Computed values

| Formula | Space group | Case | Theory | Surface energy [J/m²] |
|---|---|---|---|---|
| γ-molybdenum monocarbide | - | (101̄1) face | LDA | 3.94 |
| triclinic K1 Te3 V3 | P1̄, triclinic | (012) face | r2SCAN+rVV10 | 0.33 |
| cubic Cu6 O8 Zn1 | Fm3̄m, cubic | (111) face | r2SCAN | 0.75 |
| hexagonal H2 Ni1 Si1 Tb1 | P6₃/mmc, hexagonal | (112̄4) face, spin-restricted | r2SCAN | 1.54 |